bare ruthenium(0001), reaction Ru(tmm)(CO)3 → C7H5O3Ru* + H* (by C-H scission; Ru(tmm)(CO)3 = tricarbonyl(trimethylenemethane)ruthenium) at a full inhibitor layer of bis(dimethylamino)dimethylsilane (bound by SiMe2(NMe2)2 → SiC6H17N2* + ½ H2; 1.9 per nm²), supercell area of 1.57 nm² by rev-vdW-DF2//r2SCAN+rVV10 (remark: not checked against measurements; the inhibitors move aside, over an unknown barrier) => reaction energy with the products still adsorbed, referenced to the separated reactants 0.03 eV
elementary step MoO$_2$Cl* + * → MoO$_2$* + Cl* on Mo(110) by r2SCAN+rVV10//rev-vdW-DF2 (remark: this method puts whole depositions too far uphill) => reaction energy E$_{rxn}$, non-interacting separate adsorbates -0.49 eV